{"compound": "elemental silicon-I", "system": "aluminum at a substitutional site adjacent to the vacancy (Al_Si–v_Si), charge 0, spin 1/2, about C2h symmetry, nucleus: Si with 4 Si at 2.35 to 2.36 Å, 3.96 Å from the atom with the most spin, mean of 4 alike", "method": "PBEsol on HSE06 geometries", "remark": "sensitive to the k-mesh", "net unpaired spin inside the atomic Voronoi polyhedron [electrons]": 0.019}